Q: What does DD-RSH-CAM give for Ba on the Cd site (Ba<sub>Cd</sub>) in wurtzite CdS (P6<sub>3</sub>mc, #186)?
A: The nearest-neighbor Ba-S distance (charge state +1) is 2.89 angstrom, the Δr(Ba) from the lattice site, q = +1 is 0.63 angstrom, the nearest-neighbor Ba-S distance (charge state 0) is 2.90 angstrom and the Δr(Ba) from the lattice site, q = 0 is 0.36 angstrom.